WTeSe on MoTeSe was studied in r²SCAN+rVV10 with HSE06 band edges, where its electron barrier from the lower sheet into the upper equals 0.239 eV.
Ti(0001) on a Sr-terminated orthorhombic perovskite-type SrHfO3(010) substrate was studied in r²SCAN+rVV10 with HSE06 band edges, where its electron barrier equals 1.15 eV.